Calculated properties

When scandium titanium oxide (Sc$_{2}$Ti$_{2}$O$_{7}$) (space group C2/m, monoclinic) is calculated with the study of doping limits (r²SCAN, against HSE06's band edges), the p-type pinning level E$_{pin}$ − E$_{VBM}$ is 2.16 eV.